1. In₂Al₃N₅ [C2/m], +2% biaxial strain in (001), no Poisson relaxation: DFT-LDA calculated VBM–CBM gap 1.65 eV
2. alpha-Bi₂SeO₅, sheared by +1.8% between the [001] and [100] axes: DD-RSH-CAM calculated VBM–CBM gap 4.95 eV